tungsten at the coincidence-lattice interface of rhodium (111) with the (0001) face of β-phase Si3N4, areal solute density 1/1.56 nm⁻², commensurate 25:3 surface cells, θ = 30°, ε(Si3N4) = 2%, 2% / r²SCAN (remark: not checked against measurements; an idealized interface, with no sites tried inside the Si3N4; the host has moments that may be an artifact; the fracture surfaces are metastable; includes a transfer of charge that parted faces wouldn't have) / free-surface segregation energy from a substitutional site in bulk Rh (negative if bound) (solute on the Si3N4 fracture surface): 2.81 eV